Computed values

HgZn<sub>2</sub>Se<sub>3</sub> (Cc) was studied in the RPA on the rivals' mixture (on r²SCAN's orbitals), where its RPA energy relative to competing phases equals 14 meV per atom.
Within the RPA on the rivals' mixture (on r²SCAN's orbitals), AlHf<sub>4</sub>N<sub>3</sub> (P6<sub>3</sub>/mmc) is found to have a RPA energy relative to competing phases of 7 meV per atom.
Within the RPA on the rivals' mixture (on r²SCAN's orbitals), RuSb (Pnma) is found to have a RPA energy relative to competing phases of 68 meV per atom.
Within the RPA on the rivals' mixture (on r²SCAN's orbitals), CuZn2AlTe4 (I-42m) is found to have a RPA energy relative to competing phases of 1 meV per atom.
Tl<sub>2</sub>Cu<sub>2</sub>HfS<sub>4</sub> (C2/m) was studied in the RPA on the rivals' mixture (on r²SCAN's orbitals), where its RPA energy relative to competing phases equals 10 meV per atom.